First-principles data

We ran r2SCAN+rVV10 on TiRbBr5 in Imm2 and found that its electron mass (along a) is 4.6 m_e and its electron mass (along c) is 39 m_e.
We ran r2SCAN+rVV10 on C9H12LiNO3 in P-1 and found that its electron mass (at 18° from the normal to the ab plane) is 1.9 m_e, its electron mass (at 13° from a) is 3.6 m_e and its electron mass (at 16° from b) is 14 m_e.
When KLiTcBr6 in P-31c is calculated with r2SCAN+rVV10, the electron mass (in the ab plane) is 7.6 m_e and the electron mass (along c) is 26 m_e.
When BaAgAsS3 in C2/m is calculated with r2SCAN+rVV10, the electron mass (along b) is 0.35 m_e, the electron mass (at 6° from the normal to the bc plane) is 0.72 m_e and the electron mass (at 6° from c) is 1.1 m_e.
When CrGeON in Pmc2_1 is calculated with r2SCAN meta-GGA, the electron mass (along a) is 0.29 m_e, the electron mass (along c) is 0.52 m_e and the electron mass (along b) is 43 m_e.
When NdKTe2 in R-3m is calculated with r2SCAN+rVV10, the electron mass (in the ab plane) is 0.41 m_e and the electron mass (along c) is 0.70 m_e.
We ran r2SCAN meta-GGA on Nb2TiZnO8 in P2 and found that its electron mass (at 6° from the normal to the bc plane) is 1.4 m_e, its electron mass (at 6° from c) is 9.2 m_e and its electron mass (along b) is 31 m_e.
When K2SrCeO4 in P2/m is calculated with r2SCAN meta-GGA, the electron mass (along b) is 13 m_e.
When V2NaCsO6 in C2/c is calculated with r2SCAN meta-GGA, the electron mass (at 2° from c) is 1.7 m_e, the electron mass (along b) is 10 m_e and the electron mass (at 2° from the normal to the bc plane) is 42 m_e.
When AlPS4 (aluminum thiophosphate) in P-1 is calculated with r2SCAN+rVV10, the electron mass (at 13° from the normal to the bc plane) is 0.65 m_e, the electron mass (at 21° from c) is 1.4 m_e and the electron mass (at 17° from b) is 3.4 m_e.
When SnTi2O6 in P-31m is calculated with r2SCAN meta-GGA, the electron mass (in the ab plane) is 0.81 m_e and the electron mass (along c) is 1.2 m_e.
When POCl3 in Pnma is calculated with r2SCAN+rVV10, the electron mass (along b) is 1.1 m_e, the electron mass (along c) is 1.7 m_e and the electron mass (along a) is 2.7 m_e.
When Zn4FrP3 in P4/mmm is calculated with r2SCAN meta-GGA, the electron mass (in the ab plane) is 0.17 m_e and the electron mass (along c) is 46 m_e.
When OsCaBa2N4 in Pmmn is calculated with r2SCAN meta-GGA, the electron mass (along b) is 1.7 m_e, the electron mass (along a) is 4.0 m_e and the electron mass (along c) is 4.9 m_e.
When Cs2NiAs2 in Cmcm is calculated with r2SCAN+rVV10, the electron mass (along a) is 0.58 m_e, the electron mass (along c) is 0.83 m_e and the electron mass (along b) is 0.99 m_e.
When V2TaScO6 in R3 is calculated with r2SCAN+U, the electron mass (in the ab plane) is 2.2 m_e and the electron mass (along c) is 4.6 m_e.
When PmO3H3 in P6_3/m is calculated with r2SCAN meta-GGA, the electron mass (in the ab plane) is 0.63 m_e and the electron mass (along c) is 0.56 m_e.
We ran r2SCAN+rVV10 on BiCuSnSe3 in P21/m and found that its electron mass (at 2° from a) is 0.17 m_e, its electron mass (along b) is 0.25 m_e and its electron mass (at 2° from the normal to the ab plane) is 0.64 m_e.
We ran r2SCAN meta-GGA on Sr2AgCuS2F2 in P-4m2 and found that its electron mass (in the ab plane) is 0.35 m_e and its electron mass (along c) is 0.52 m_e.
We ran r2SCAN+rVV10 on PbTe in P63/mmc and found that its electron mass (in the ab plane) is 0.97 m_e and its electron mass (along c) is 1.1 m_e. In experiments on PbTe (halite, Fm-3m), the electron mass is 0.21 m_e (density-of-states).
We ran r2SCAN+U on Fe2Na4K2O5 in P4_2/mnm and found that its electron mass (in the ab plane) is 0.74 m_e and its electron mass (along c) is 0.58 m_e.
We ran r2SCAN+rVV10 on Mn2SCl2 in P-3m1 and found that its electron mass (in the ab plane) is 1.0 m_e.
We ran r2SCAN+rVV10 on NpSm3K3S8 in R-3m and found that its electron mass (in the ab plane) is 2.9 m_e.
We ran r2SCAN+rVV10 on C20H12FeN8Pd in P-1 and found that its electron mass (at 6° from b) is 14 m_e and its electron mass (at 19° from c) is 46 m_e.
When La5C2Br9 in Pnma is calculated with r2SCAN+rVV10, the electron mass (along a) is 4.0 m_e, the electron mass (along c) is 7.5 m_e and the electron mass (along b) is 17 m_e.
We ran r2SCAN+rVV10 on K2ReI2Cl4 in I4/mmm and found that its electron mass (in the ab plane) is 6.3 m_e and its electron mass (along c) is 5.1 m_e.
When Ga2BaI4 in C2/m is calculated with r2SCAN+rVV10, the electron mass (along b) is 0.28 m_e, the electron mass (along c) is 0.60 m_e and the electron mass (normal to the bc plane) is 1.1 m_e.
We ran r2SCAN meta-GGA on VFeTlSe3 in P2_1/m and found that its electron mass (along b) is 3.0 m_e, its electron mass (at 8° from c) is 12 m_e and its electron mass (at 8° from the normal to the bc plane) is 32 m_e.
We ran r2SCAN meta-GGA on NbBi3O7 in C222_1 and found that its electron mass (along c) is 0.48 m_e, its electron mass (along a) is 1.2 m_e and its electron mass (along b) is 1.3 m_e.
When C9H8S3 in P212121 is calculated with r2SCAN+rVV10, the electron mass (along a) is 0.94 m_e and the electron mass (along b) is 9.1 m_e.
When purpurite (manganic phosphate) is calculated with r2SCAN+U, the electron mass (along b) is 1.9 m_e, the electron mass (along c) is 2.4 m_e and the electron mass (along a) is 2.7 m_e.
When Ta2Pr2O7Cl2 in C2/m is calculated with r2SCAN meta-GGA, the electron mass (along b) is 1.3 m_e, the electron mass (at 10° from c) is 12 m_e and the electron mass (at 10° from the normal to the bc plane) is 15 m_e.